centrosymmetric tetragonal P42/nmc Hf₀.₅Zr₀.₅O₂ with S on 1.56% of the anion positions, stress-free, one quasi-random Hf16Zr16O63S cell
functional: r²SCAN+rVV10
remark: this method missed its lab check; linear only in small fields; functionals disagree widely
orientationally averaged static dielectric constant, clamped cell: 69.9
minimum principal value of the static relative permittivity tensor at fixed strain: 18.2
intermediate principal low-frequency dielectric constant at constant strain, ionic plus electronic: 85.7
maximum principal static dielectric constant, strain-clamped: 105.7

Cl-terminated Ge(001)-(2×1), reaction BH3(g) + Cl* → BH2* + HCl(g) (exchange with a surface group; the two bonds swap partners) at a surface Ge atom, 2.56 nm² cell
functional: HSE06-D3(BJ)//r²SCAN+rVV10
remark: not checked against measurements
adsorption energy before reaction (negative if bound): -0.49 eV
energy of the separated products relative to the separated reactants: 0.22 eV

Pt_5/1T-PtSe₂ (monolayer), unreacted with the surface
functional: DFT (PBEsol)
remark: the same calculation in r2SCAN+rVV10 missed its lab check; rests on an intact structure that is metastable against reacting with the surface
energy change on going from the flat-lying to the heaped or upright form: -0.63 eV

SiBrI₂(ads) → SiBrI(ads) + I(ads) on tetragonal MoSi₂(110) (Mo/Si termination)
functional: rev-vdW-DF2
remark: further bonds break past the saddle
dTS(Si-I), breaking bond: 3.73 Å
TS imaginary mode frequency with a frozen slab (absolute value): 24 1/cm
net Bader charge of the adsorbate at the transition state: -0.55 e
zero-point vibrational energy correction to the forward reaction barrier: 0.00 eV

adsorption of MoF₆ on fluorinated anatase TiO₂(101) bearing 5.2 terminal and 5.2 bridging F per nm², coverage 0.86 per nm², intact
functional: r²SCAN+rVV10
remark: not checked against measurements
adsorbate binding energy Eb (more negative = stronger binding): -0.32 eV

CH₂ on MeCp-covered Ru(0001) (MeCp coverage 1.9 nm⁻²), 1.59 nm² cell
functional: rev-vdW-DF2
net adsorbate charge (Bader partitioning of the electron density): -0.50 e
work function shift upon adsorption: -0.07 eV
top harmonic vibrational frequency of the adsorbed species: 2942 1/cm

ZB AsGa, pair made of a N substitutional on As and a Te substitutional on As (NAs–TeAs), charge +1, Cs symmetry, local vibrational mode: the 3rd highest of 3
functional: PBEsol at r²SCAN's lattice
vibrational wavenumber in the harmonic approximation using a cell with 64 sites and a single k point: 424 1/cm

GaSb (F-43m) with C on 3.12% of the Sb sites (5.5×10²⁰ cm⁻³), periodic array of neutral dopants, at the undoped r2SCAN+rVV10 lattice, no spin-orbit coupling
functional: TASK on r²SCAN geometries
remark: not checked against measurements
Fermi energy below the valence band edge for jellium doping of the pure host to the same hole density: 0.272 eV

loss of one H atom from adsorbed CH₃CH₂I to the Rh(111) surface, leaving CH₂CH₂I* and H*, at a fluorine precoverage of 9.9 atoms per nm², 1.01 nm² cell
functional: RPBE//rev-vdW-DF2
remark: the barrier may be too high, as the path starts above the reactants' lowest state; any barrier to entering the layer is left out
TS energy vs. gas-phase reactant: 1.03 eV

cleavage of the Sc–O bond by H₂O₂ (O–O bond retained) in water for the Sc(OH)₂(H₂O)-OSc(OH)₂(H₂O) cluster model of Sc₂O₃, 3 further explicit waters, etchant at 1 mol/L, a path on which the metal first binds the new group
functional: LC-ωPBE-D3(BJ)/SMD//B3LYP-D4
remark: this method missed its lab check; the change with temperature is unreliable; the metal has fewer neighbors than in many solids, so may react far more easily than its film; the metal may hold too few waters; ωB97M-V's barriers on metals are below measured ones; forms with a further bridge, which can be much lower, were left out
log10 of the reaction rate per bond in 1/s from the Eyring equation at 80 °C with 1 M etchant: 5.6

amorphous Al₂O₃ on an amorphous InGaZnO₄ substrate, O atom (bonded to 2 Ga at 1.89 to 1.97 Å and 1 Zn at 2.03 Å; 2.3 Å from the defect's centre; 2.3 Å into the amorphous InGaZnO4 from the interface) at N on O's site with added H (charge 0; 0.7 Å into the amorphous InGaZnO4 from the interface) in a stack
functional: HSE06 ΔSCF
remark: atoms' shifts narrowly missed their lab check; one small model of the interface; includes a wider rearrangement of the stack
ΔBE (O 1s, same atom, with defect minus without): -0.33 eV

first intermediate in HF-induced Ge–O bond rupture in water for a Ge(OH)–OGeOH cluster representing GeO, 3 further explicit waters, etchant at 1 mol/L, associative path; at this point: adduct
functional: B3LYP-D4/C-PCM
distance between the central Ge and the leaving O: 1.888 Å
germanium–fluorine distance in the new bond: 1.861 Å
angle subtended at the central atom by the added group and the leaving group: 93 degrees

monoclinic CoGe in C2/m, (001) top surface, current along [010], single crystal with fully diffuse surfaces
functional: r²SCAN + a Boltzmann size-effect model
remark: not checked against measurements; its bulk resistivity comes from a calculation that missed its lab check
thin-film resistivity at 295 K and 5 nm thickness: 8.49 μΩ-cm
thin-film resistivity at 295 K and 10 nm thickness: 7.29 μΩ-cm
thin-film resistivity at 295 K and 20 nm thickness: 6.70 μΩ-cm

MgZnO₂ (Pmc21) with 12.5% of the Zn sites occupied by Ge (2.6×10²¹ cm⁻³), ordered alloy, periodic array of neutral dopants, at the undoped r2SCAN lattice, lowest competing form, site symmetry m
functional: DFT (r2SCAN)
remark: not checked against measurements
energy relative to the preferred form with site symmetry m: 0.14 eV
mean radius R1 of the first coordination shell of Ge: 2.226 Å
shortest Ge nearest-neighbor distance: 1.908 Å
maximum nearest-neighbor (NN) distance d_max of Ge: 3.168 Å
Ge offset from the regular lattice position: 0.12 Å

short-circuited Pt(111)/Hf₀.₅Zr₀.₅O₂(111)/Pt(111) capacitor with the film in the ferroelectric Pca2_1 phase, 6 cation planes thick, ordered alloy, fcc Pt strained to fit the film, abrupt single-domain model, polarization counted from cubic fluorite, with 1 O added for each outermost cation at its top interface, polarized toward the top interface
functional: HSE06 band edges on the r²SCAN+rVV10 line-up
remark: this method missed its lab check; an electrode reconstructed
n-type Schottky barrier with polarisation pointing away from the interface: 3.03 eV
electron injection barrier at the electrode to which the polarization points: 3.78 eV
p-type SBH (polarization away from the interface): 2.75 eV
depth of the valence-band maximum below the electrode Fermi level (P toward the interface): 2.00 eV

amorphous In-Ga-Zn oxide (In:Ga:Zn = 3:2:1), O atom (bonded to 2 In and 2 Ga; 3.87 Å from the defect) at interstitial H (charge +1; as a hydroxyl; nearest metals Ga at 2.4 Å, In at 2.5 Å, In at 2.8 Å, In at 2.9 Å and In at 3.0 Å)
functional: DFT (r2SCAN)
remark: not checked against measurements; a learned potential made the glass; without the cell's charged background, about 0.2 eV higher per unit of positive charge; with the core hole its sign may differ
ΔEB(O 1s, initial state) with respect to the pristine-film O average: 0.41 eV
initial-state contribution to the O 1s binding energy shift, referenced to the same atom with no defect present: 0.08 eV